Computed values

K₃Sb₂Cl₉ (No. 150) was studied in DFT-PBEsol, where its density equals 2.518 g/cm³, its mean distance to the nearest neighbour equals 2.713 Å, its lattice constant a equals 7.507 Å, its lattice constant c equals 9.184 Å and its mean distance from the K site to its 12 nearest neighbours equals 3.778 Å.
Within rev-vdW-DF2, SbBAs2 (P-3m1) is found to have a density of 5.981 g/cm³, a mean distance to the nearest neighbour of 2.321 Å, a lattice constant a of 3.593 Å, a lattice constant c of 14.03 Å and a mean distance from the As site to its 3 nearest neighbours of 2.436 Å.
Within rev-vdW-DF2, HfMoSe₃Te (No. 156) (shear strain of +2.25% between the [112̄0] and [0001] directions) is found to have a calculated band gap of 0.00 eV.
Within DFT-PBE, LiMoP₂O₈ (No. 14) (-4.5% uniaxial deformation along [100], cell otherwise fixed) is found to have a magnetic moment of 0.08 μB per atom.